* Cu3Mg2P (#166), same cell size and shape as Mg2Cu3As: PBEsol (remark: without LO-TO splitting) highest phonon wavenumber at q = 0 (without LO–TO splitting) 281 cm^-1